{"compound": "isolated system of one neutral helium atom and one neutral cesium atom", "system": "energy: CM frame, scattering: classical, potential: repulsive part, state: lowest found", "method": "scalar-relativistic r2SCAN", "remark": "not checked against measurements", "transport cross-section σ_tr at E = 100 eV [Å²]": 2.06, "transport cross-section σ_tr at E = 300 eV [Å²]": 1.01, "transport cross-section σ_tr at E = 1000 eV [Å²]": 0.392, "transport cross-section σ_tr at E = 3000 eV [Å²]": 0.146}
{"compound": "gas-phase dissociation SnMe3(OH) → SnMe3 + OH", "method": "r2SCAN-D4//ωB97X-D3(BJ)", "remark": "not checked against measurements", "0 K bond dissociation energy [eV]": 3.94}
{"compound": "gas-phase reaction WF6 + Si(OOH)(OSiH3)3 → W(OOSi(OSiH3)3)F5 + HF", "system": "second reactant: a molecular model of a hydroperoxide; surface modeled: silica", "method": "ωB97M-V//ωB97X-D3(BJ)", "remark": "not checked against measurements", "Δ_rH(298 K) [kJ/mol]": 30.7, "Gibbs free energy of reaction at 100 °C and 1 bar [kJ/mol]": 41.8, "Gibbs free energy of reaction at 200 °C and 1 bar [kJ/mol]": 45.9, "Gibbs free energy of reaction at 300 °C and 1 bar [kJ/mol]": 50.0, "Gibbs free energy of reaction at 400 °C and 1 bar [kJ/mol]": 54.2}
{"compound": "*Al(CH3)F → *AlF + *CH3 on the Al-terminated (100) facet of RuAl", "method": "rev-vdW-DF2", "remark": "this method puts whole depositions too far uphill", "reaction energy with each species adsorbed separately [eV]": 0.41}
{"compound": "hydrogenated amorphous SiCN with 39 atomic percent hydrogen (simulated as Si36N22C28H54)", "system": "reaction Si-H + H2S → Si-SH + H2 of one molecule with one Si-H bond, for cleavage of one typical Si–H bond of length 1.5 Å, Si center bound to 1 H, 1 N and 2 C, departing H bound to 1 Si", "method": "transition-state theory on r2SCAN+rVV10", "remark": "not checked against measurements; the glass is a bond-switching model; no tunnelling or back reaction", "lg A at 25 °C (prefactor A in s⁻¹, incl. ZPVE contribution)": 12.9, "log10 of the first-order rate constant in s⁻¹ at 400 °C for a molecule adjacent to the bond": -4.0, "log10 of the number of reactions per bond per second at 400 °C when equilibrated with the gas at 1 bar": -7.6, "lg A at 400 °C (prefactor A in s⁻¹, incl. ZPVE contribution)": 12.1, "log10 of the first-order rate constant in s⁻¹ at 900 °C for a molecule adjacent to the bond": 2.6, "log10 of the number of reactions per bond per second at 900 °C when equilibrated with the gas at 1 bar": -2.0}
{"compound": "4H-SiC(000-1) with single-bilayer steps and hydrogen passivation everywhere but the reaction site", "system": "reaction PH3(g) → PH2* + H* (dissociative adsorption; PH2 goes to the Si atom and H to the C atom) at an atom of a step's edge and a top atom bonded to it (bare Si and bare C), 2.62 nm² supercell", "method": "rev-vdW-DF2//r2SCAN+rVV10", "remark": "r2SCAN+rVV10 missed its lab check on barriers", "forward reaction barrier from the adsorbed state [eV]": 0.56, "transition-state energy relative to the separated reactants [eV]": -0.16, "ΔE‡_rev [eV]": 2.60}
{"compound": "cyclo[C(CHCH2)CHCHCHCHCH] adsorbed on Mo(110)", "method": "detailed balance with unit sticking on optB88-vdW//rev-vdW-DF2", "remark": "the same calculation in rev-vdW-DF2 missed its lab check on binding energies", "log10 k_des (s⁻¹) at 200 °C": -20.8, "log10 k_des (s⁻¹) at 300 °C": -13.7, "log10 k_des (s⁻¹) at 400 °C": -8.7}
{"compound": "the reaction SiClF* → SiF* + Cl* on Si-terminated C54-TiSi2(111)", "method": "RPBE//rev-vdW-DF2", "remark": "not checked against measurements", "reaction energy with each species adsorbed separately [eV]": 0.35}